Within DFT (r2SCAN), K₂AlH₅ (P4/mmm, No. 123) is found to have an enthalpy of formation of -0.32 eV per atom.
Bi4Mn3ScO12 (C2) was studied in hybrid DFT (HSE06), where its enthalpy of formation equals -1.70 eV per atom.